[r2SCAN+rVV10] initially clean Pt(111) after adsorption of 15.0 O atoms per nm², 0.80 nm² cell (remark: a rebuilt layer, which a real surface needn't reach; from a provisional projection; r2SCAN+rVV10's magnetism here may be an artefact): mean O-Pt ICOHP (added O bonded to 3 Pt) = -3.32 eV, mean O-Pt bond order ICOBI (added O bonded to 3 Pt) = 0.45